Calculated properties

* baddeleyite-type hafnium(IV) oxide, complex formed by a scandium-on-hafnium substitution and a carbon-on-oxygen substitution, O site (3 × Hf, 2.04–2.14 Å), q = +3: DFT (r2SCAN) Bader charge of one O atom 1.5 Å from the defect center -1.30 e, Bader charge of one O atom 1.6 Å from the defect center -1.29 e, Bader charge of one O atom 2.3 Å from the defect center -1.36 e, Bader charge of one O atom 2.7 Å from the defect center -1.35 e, mean Bader charge on 2 Hf atoms at 3.0 Å from the defect centre 2.60 e, O QTAIM charge (single atom, 3.0 Å from the defect centre, lower-valued of 2 site types there) -1.33 e
* silanol-terminated SiO2 (α-cristobalite, (101) face) with 4.9 single ≡Si–OH sites per nm², surface O atom (bonded to Si, and to Sn of the adsorbate; 0.3 Å below the adsorbate-free surface's top heavy atom) beside the adsorbed product of the step O-SnCl* + Sb(SiMe3)3 → O-Sn(Sb(SiMe3)2)* + SiMe3Cl (earlier: SnCl2 binds at O-H and loses Cl as HCl), areal coverage of 0.61 per square nanometer: r2SCAN on r2SCAN+rVV10 geometries (remark: the product may have lower forms) ground-state Bader charge of O -1.51 e